Simulation summary

Y2SiS (I4_1/amd) by DFT (PBEsol) -> formation energy -1.5 eV per atom